DFT results

- monoclinic Al3NiRh2Zr2Hf (Cm, No. 8), Hf(Rh)^×, 27-atom cell, from the pure elements: optB88-vdW (remark: doubtful: it includes the strain energy of another functional's geometry) ΔEf 3.44 eV
- rhombohedral La2TeH4 (R-3m, No. 166), P(Te), 14.3% P: mBJ net spin magnetic moment per cell 1 Bohr magnetons, largest local magnetic moment (spin contribution) 0.335 Bohr magnetons
- cubic NiIrNb6 (Pm-3, No. 200), Au(Ir), 1 in 4: OFR2 (remark: doubtful: it includes the strain energy of another functional's geometry) substitution energy 1.44 eV
- orthorhombic NiSrAs2 (Cmcm, No. 63), (100) facet, 8.7 Å film: HSE06 computed Eg 0.00 eV
- tetragonal PtCrMo2N (P4/mmm, No. 123), V(Cr)^×, 30-atom cell, from the pure elements: SevenNet-0 (machine-learned potential) ΔEf 0.06 eV
- tetragonal In4RhSc5 (P4/mmm, No. 123), (101) facet, 12.5 Å film: r²SCAN (remark: doubtful) net magnetic moment μ 0.03 μB/atom
- tetragonal trilead tetraoxide (P42/mbc, No. 135), Cr(Pb) (6-fold site), 1 in 12: r²SCAN net spin magnetic moment per cell 2 Bohr magnetons, largest local magnetic moment (spin contribution) 1.839 Bohr magnetons
- V4Pd (Fmmm): MEAM (force field) cell volume per atom 14.1 Å^3/atom